| Formula | Symmetry | Method | Average distance from the Lu site to the atoms in its nearest-neighbour shell [Å] |
|---|---|---|---|
| Lu2OIBr | C2/m | r2SCAN+D3(BJ) | 2.221 |